Computed values

r2SCAN+rVV10 predicts that BaInGeF (space group P4/nmm) has an absorption of a small sphere in water (400 to 700 nm) of 8.8 μm²/μm³ and an absorption of a small sphere in water (700 to 1350 nm) of 0.76 μm²/μm³.
DFT (r2SCAN) gives TiMnGa₂ (space group P4/mmm) an absorption of a small sphere in water (400 to 700 nm) of 15 μm²/μm³ and an absorption of a small sphere in water (700 to 1350 nm) of 6.5 μm²/μm³.
DFT (r2SCAN) gives Ag₄Au₂Sn₃ (space group C2/m) an absorption of a small sphere in water (400 to 700 nm) of 15 μm²/μm³ and an absorption of a small sphere in water (700 to 1350 nm) of 4.2 μm²/μm³.
DFT (r2SCAN) predicts that CaPd₂As₂ (space group I4/mmm) has an absorption of a small sphere in water (400 to 700 nm) of 19 μm²/μm³ and an absorption of a small sphere in water (700 to 1350 nm) of 10 μm²/μm³.
DFT (r2SCAN) gives Rh₃BiTe (space group Pmc2₁) an absorption of a small sphere in water (400 to 700 nm) of 15 μm²/μm³ and an absorption of a small sphere in water (700 to 1350 nm) of 4.2 μm²/μm³.
DFT (r2SCAN) predicts that Sc₃RuAl₃Sn₂ (space group P-62m) has an absorption of a small sphere in water (400 to 700 nm) of 9.8 μm²/μm³ and an absorption of a small sphere in water (700 to 1350 nm) of 4.3 μm²/μm³.
DFT (r2SCAN) predicts that Zn2InGa (space group Cmcm) has an absorption of a small sphere in water (400 to 700 nm) of 4.2 μm²/μm³ and an absorption of a small sphere in water (700 to 1350 nm) of 1.4 μm²/μm³.
DFT (r2SCAN) gives Sr2Pd3PtAs4 (space group P-4m2) an absorption of a small sphere in water (400 to 700 nm) of 31 μm²/μm³ and an absorption of a small sphere in water (700 to 1350 nm) of 5.3 μm²/μm³.